First-principles data

Calculations on P_Si in zircon (ZrSiO4) (charge 0, spin 1/2, about Cs symmetry, nucleus: Zr with 8 O at 2.19 to 2.33 Å, with the most spin) with r²SCAN on HSE06 geometries (remark: this charge is never the stable one) yield a Voronoi spin population of the atom of 0.594 electrons.